{"formula": "Ce2GeCl2", "sg": "#164", "case": "at 6 GPa", "xc": "MS1", "near-Fermi-level density of states (DOS, window half-width ≈ 0.2 eV) [states/eV per atom]": 0.826, "spin polarisation in the vicinity of the Fermi level [%]": 93.68, "largest on-site spin moment [μB]": 0.875}